Calculated properties

Task: estimate the transition-state theory on r2SCAN+rVV10 result for the etch step (*O)SiF3 + Cl2(g) → *OCl + SiClF3(g) (Cl2 breaking the last Si-O back bond; once the site has reacted with 3 HF) on dehydroxylated α-quartz SiO2(0001) with siloxane bridges (1.44 nm² cell) (remark: this method missed its lab check on barriers; a lower path may exist).
Answer: log10 of the rate of crossing the barrier in s⁻¹ (from the gas at 1 Torr, per free site, 25 °C) -41.1, log10 of the rate of crossing the barrier in s⁻¹ (from the gas at 1 Torr, per free site, 250 °C) -22.6, log10 of the rate of crossing the barrier in s⁻¹ (from the gas at 1 Torr, per free site, 600 °C) -12.7, log10 of the rate constant of crossing the barrier in s⁻¹ (from the adsorbed state, 25 °C) -34.9 and log10 of the rate constant of crossing the barrier in s⁻¹ (from the adsorbed state, 250 °C) -15.2